W, thin (111)-oriented layer, ~7 Å thick, outermost W replaced by Nb by DFT (PBE) (remark: doubtful) → density of states within about 0.2 eV of the Fermi energy 0.630 states/eV per atom
CaAlAs [P3m1], (11-20) surface, 4.0 Å film by DFT (r2SCAN) → CBM depth below vacuum 3.1 eV
CoNiB2 [Pmn21], (100) surface, 4.5 Å film by DFT-LDA → Fermi-level density of states 0.725 states/eV per atom
CdHg$_{2}$S$_{6}$Zn$_{3}$ [P1, no. 1] by DFT (r2SCAN) → ρ$_{calc}$ 5.553 g/cm³, mean nearest-neighbour (NN) spacing 2.388 Å, a 6.529 Å, unit cell dimension b 6.904 Å, cell parameter along the c axis 6.909 Å, Hg–neighbour distance averaged over the 4 closest atoms 2.571 Å
MoN$_{2}$Ta [P$\bar{3}$m1, no. 164], S$_{\mathrm{N}}$, sublattice concentration 1/18 by DFT (PBEsol) → density of states within about 0.4 eV of the Fermi energy 0.397 states/eV per atom
C$_{2}$HfSi, thin (11$\bar{2}$0)-oriented layer, thickness ≈ 10 Å, indices referred to the ordered cell by hybrid DFT (HSE06) → calculated energy gap 1.5 eV
CuPt-ordered AsGa$_{2}$P, V$_{\mathrm{P}}$ (q = 0), pure-element reservoirs, 28-atom supercell by revPBE (remark: doubtful: it includes the strain energy of another functional's geometry) → defect formation enthalpy ΔH$_{f}$ 2.0 eV
wurtzite CdS (10$\bar{1}$0), thickness t = 7.3 Å by vdW-DF2 (remark: doubtful: it includes the strain energy of another functional's geometry) → surface energy per unit area 0.4 J/m^2
TaVS4 [P-6m2], Sb substituting for Ta, 1 in 4 by rev-vdW-DF2 (remark: doubtful: it includes the strain energy of another functional's geometry) → substitutional energy 4.8 eV
NiAg [Pm-3m], (110) surface, 8.5 Å film by DFT (PBEsol) → density of states within about 0.2 eV of the Fermi energy 1.386 states/eV per atom, largest on-site spin moment 0.455 μ_B
HfSSe [Cm, no. 8], ultrathin sheet, thickness 1 layer by PBE+D3(BJ) → mean nearest-neighbour (NN) spacing 2.576 Å, distance between the outermost atomic planes 3.281 Å, a 3.671 Å, unit cell dimension b 19.03 Å
CaAlGa3O7 [P1] by DFT (PBE) → electron effective mass m* 0.38 mₑ
O$_{2}$SeY$_{2}$ (11$\bar{2}$0) [P$\bar{3}$m1, no. 164], thickness t = 3.8 Å by DFT (PBE) → CBM depth below vacuum 2.6 eV
fluorite CdF$_{2}$ [Fm$\bar{3}$m, no. 225] by hybrid DFT (HSE06) → calculated widest gap in the density of states around E$_{F}$ 4.970 eV, calculated electronic gap between occupied and empty levels 4.970 eV [observed: band gap = 8.0 eV (approximate)]
GeNiPdSi, thin (100)-oriented layer, thickness ≈ 8 Å, indices referred to the ordered cell by DFT (r2SCAN) → E$_{vac}$ − E$_{F}$ 4.7 eV
NbP [I41md] by DFT (PBE) (remark: doubtful: it includes the strain energy of another functional's geometry) → ΔE$_{f}$ -1.0 eV atom⁻¹
TaW2Si6 [C2/m], Hf substituting for W, 1 in 6 by DFT (PBE) → density of states within about 0.4 eV of the Fermi energy 0.247 states/eV per atom
Ba$_{4}$Hf$_{2}$OS$_{11}$Zr$_{2}$ [I4/mmm, no. 139] by DFT-LDA → electron effective mass m* 0.22 mₑ
2H-S$_{2}$Sn [P$\bar{3}$m1, no. 164], ultrathin sheet, thickness 1 layer by DFT-LDA (remark: doubtful: it includes the strain energy of another functional's geometry) → ΔE$_{f}$ -0.5 eV atom⁻¹
MgZn3O4 [Cm], (010) surface, 6.6 Å film by PET-OMAD-S+D3(BJ) (machine-learned potential) → surface energy per unit area 1.5 J/m^2
Li3BS3 [Pnma], neutral S vacancy (site 2 of 2), 28-atom cell, from the pure elements by PBEsol+D3(BJ) (remark: doubtful: it includes the strain energy of another functional's geometry) → defect formation enthalpy ΔH$_{f}$ 4.4 eV
O$_{2}$Zr (100) [P4$_{2}$/nmc, no. 137], thickness t = 7.2 Å by PW91 (remark: doubtful: it includes the strain energy of another functional's geometry) → surface energy per unit area 1.0 J/m^2 [observed: O2Zr (tetragonal, P42/nmc): mean surface energy = 0.9 J/m² (nanostructure, surface enthalpy, nanocrystalline samples, area from XRD crystallite size, oxide melt solution calorimetry)]
Cl$_{8}$HfTi [P2, no. 3] by optB88-vdW (remark: doubtful) → hole effective mass (harmonic mean over directions) 1.787 mₑ
Ga3AlO6 [R3], neutral Ga vacancy (site 1 of 3), 40-atom cell, from the pure elements by DFT (r2SCAN) (remark: doubtful: it includes the strain energy of another functional's geometry) → defect formation enthalpy ΔH$_{f}$ 9.3 eV